{"formula": "Cd4 Hg1 Se3 Te2", "sg": "Cm", "xc": "PBEsol", "ΔE_mix vs. Imm2 Cd4HgTe5 and Imm2 Cd4HgSe5 [meV per atom]": 12.39}